Computed values

1. Lu2OSeF2 [R-3m], -1% biaxial strain in the (11-20) plane: HSE12+SOC calculated Eg 4.05 eV